DFT results

With EAM (force field), we obtain for Ti2Al5 (R-3m) an average volume per atom of 17.1 A^3/atom. With DFT-HSE06, we obtain for Au2TeS (Cmc21) an average DOS within approximately ±0.2 eV of the Fermi level of 0.191 states/eV per atom. Calculations on CaAs (P-62m) (+1% uniaxial strain along [0001]) with DFT-HSE06 yield a calculated energy band gap of 0.33 eV. With MVS, we obtain for Ca3SeTe2 (P-3m1) a reciprocal of the direction-averaged inverse hole effective mass of 0.412 m₀. With DFT-PBEsol, we obtain for F3LiNa2O3W (R3) a formation energy of -2.55 eV per atom. Calculations on AsFePd (P4/nmm) (at the lattice parameters of FePdP) with HSE12s yield an average DOS within approximately ±0.2 eV of the Fermi level of 0.398 states/eV per atom, a spin polarization P close to the Fermi level of -0.52 % and a highest spin moment of any atom of 2.664 Bohr magnetons. With DFT-r2SCAN, we obtain for AlCu2GaSSe3 (P1) an average electron effective mass of 0.15 m₀. Calculations on La2P (I4/mmm) with DFT-PBEsol yield an average volume per atom of 26.0 A^3/atom.